Simulation summary

orthorhombic RuTe2 (+3.6% uniaxial strain along [100], other dimensions held) was studied in TPSS, where its total energy per atom referenced to zero strain equals 15.16 meV atom⁻¹ and its uniaxial stress (tension positive) equals 5.660 GPa. Within PET-MAD-S 1.6 (machine-learned potential), Ge1 O8 Zr3 (I-42m) (+2% uniaxial strain along [110]) is found to have a total energy per atom referenced to zero strain of 4.098 meV atom⁻¹ and a uniaxial stress (tension positive) of 5.846 GPa. Within DFT (PBE), ordered In0.5Ga0.5N (Pmc21) (-0.5% uniaxial strain along [001]) is found to have a total energy per atom referenced to zero strain of 0.296 meV atom⁻¹. Within PET-MAD-S 1.6+D3(BJ) (machine-learned potential), S1 Te5 Zn6 (Cm) (+2% biaxial strain in the (010) plane, other dimensions held) is found to have a total energy per atom referenced to zero strain of 8.198 meV atom⁻¹ and an average in-plane stress (σ_xx + σ_yy)/2 (tensile > 0) of 2.345 GPa. Within DFT (LDA), Ga3 In1 Se2 Te2 (P3m1) (+2% uniaxial strain along [0001]) is found to have a total energy per atom referenced to zero strain of 0.874 meV atom⁻¹ and a uniaxial stress (tension positive) of 0.464 GPa. Within MACE-MPA-0 (machine-learned potential), ordered In0.4Ga0.6As (I-4m2) (+2.25% uniaxial strain along [110], other dimensions held) is found to have a total energy per atom referenced to zero strain of 2.990 meV atom⁻¹ and a uniaxial stress (tension positive) of 1.632 GPa. Within DFT (PBEsol), La1 O6 Y3 (R3) (+1.2% biaxial strain in the (0001) plane) is found to have a total energy per atom referenced to zero strain of 3.677 meV atom⁻¹ and an average in-plane stress (σ_xx + σ_yy)/2 (tensile > 0) of 3.440 GPa. Si5GeN8 (Pm) (+3% uniaxial strain along [100]) was studied in GFN1-xTB (tight binding), where its total energy per atom referenced to zero strain equals 6.568 meV atom⁻¹ and its uniaxial stress (tension positive) equals 6.193 GPa. monoclinic AlNbO4 (+4.5% biaxial strain in the (100) plane) was studied in PET-OMAD-S (machine-learned potential), where its total energy per atom referenced to zero strain equals 43.26 meV atom⁻¹ and its average in-plane stress (σ_xx + σ_yy)/2 (tensile > 0) equals 12.21 GPa. Within MACE-MPA-0 (machine-learned potential), ordered W0.5Mo0.5 (Cmmm) (+1% biaxial strain in the (001) plane) is found to have a total energy per atom referenced to zero strain of 4.984 meV atom⁻¹ and an average in-plane stress (σ_xx + σ_yy)/2 (tensile > 0) of 4.941 GPa. A sheet of SnPtSe4 (+2% biaxial strain in its plane) was studied in PET-OMAD-S (machine-learned potential), where its total energy per atom referenced to zero strain equals 7.542 meV atom⁻¹ and its average in-plane stress (tensile positive) equals 1.442 N/m. ordered Mg0.5Zn0.5F2 (Cmmm) (+1.5% shear strain between [010] and [001]) was studied in SevenNet-l3i5 (machine-learned potential), where its total energy per atom referenced to zero strain equals 0.348 meV atom⁻¹ and its shear stress τ equals 0.632 GPa. Within DFT (PBEsol), Ga8PAs6Sb (Pmm2) (+2% biaxial strain in the (001) plane, other dimensions held) is found to have a total energy per atom referenced to zero strain of 8.119 meV atom⁻¹ and an average in-plane stress (σ_xx + σ_yy)/2 (tensile > 0) of 2.848 GPa. ordered Cd0.2Hg0.8Te (I-4m2) (+0.75% biaxial strain in the (100) plane) was studied in DFT (PBE), where its total energy per atom referenced to zero strain equals 0.683 meV atom⁻¹ and its average in-plane stress (σ_xx + σ_yy)/2 (tensile > 0) equals 0.428 GPa. Within PET-OMat-S (machine-learned potential), Fe4 Hf1 Sc1 (F-43m) (+1.5% biaxial strain in the (110) plane) is found to have a total energy per atom referenced to zero strain of 4.585 meV atom⁻¹ and an average in-plane stress (σ_xx + σ_yy)/2 (tensile > 0) of 3.538 GPa. Within DFT (LDA), Al1 Ga1 La2 O6 (C2/m) (-1% biaxial strain in the (001) plane) is found to have a total energy per atom referenced to zero strain of 3.110 meV atom⁻¹ and an average in-plane stress (σ_xx + σ_yy)/2 (tensile > 0) of -4.310 GPa. Within Tersoff (force field), Ge3Si (R-3m) (+0.5% biaxial strain in the (0001) plane) is found to have a total energy per atom referenced to zero strain of 0.662 meV atom⁻¹ and an average in-plane stress (σ_xx + σ_yy)/2 (tensile > 0) of 0.954 GPa. Within CHGNet 0.3.0 (machine-learned potential), ordered Sn0.5Ge0.5 (F-43m) (-0.5% uniaxial strain along [111]) is found to have a total energy per atom referenced to zero strain of -0.006 meV atom⁻¹ and a uniaxial stress (tension positive) of 0.009 GPa. As1 Co1 Pd1 Sb1 (Pmm2) (+1.2% biaxial strain in the (001) plane) was studied in DFT (PBEsol), where its total energy per atom referenced to zero strain equals 2.615 meV atom⁻¹ and its average in-plane stress (σ_xx + σ_yy)/2 (tensile > 0) equals 1.956 GPa. Within DFT (LDA), Ge2 Si1 (Pmn21) (-4.5% uniaxial strain along [001]) (remark: doubtful) is found to have a total energy per atom referenced to zero strain of 13.47 meV atom⁻¹. Within PET-OMat-S+D3(BJ) (machine-learned potential), I-AuBr (+2% biaxial strain in the (110) plane, other dimensions held) is found to have a total energy per atom referenced to zero strain of 2.629 meV atom⁻¹ and an average in-plane stress (σ_xx + σ_yy)/2 (tensile > 0) of 0.680 GPa. Ge2 O8 Si1 Sn1 (P2/m) (+1.12% shear strain between [001] and [010]) was studied in rigid-ion Morse (force field), where its total energy per atom referenced to zero strain equals 0.530 meV atom⁻¹ and its shear stress τ equals 1.557 GPa. Au4 Zn1 (R-3m) (+2.4% biaxial strain in the (0001) plane) was studied in MACE-MPA-0 (machine-learned potential), where its total energy per atom referenced to zero strain equals 6.115 meV atom⁻¹ and its average in-plane stress (σ_xx + σ_yy)/2 (tensile > 0) equals 2.165 GPa. Fe3 In1 O6 (R3) (+1% biaxial strain in the (0001) plane) was studied in SevenNet-l3i5 (machine-learned potential), where its total energy per atom referenced to zero strain equals 2.201 meV atom⁻¹ and its average in-plane stress (σ_xx + σ_yy)/2 (tensile > 0) equals 3.127 GPa.